## In$_{4}$NP$_{2}$Sb (Pmm2, orthorhombic)
DFT-PBEsol results
calculated band-gap energy: 0.00 eV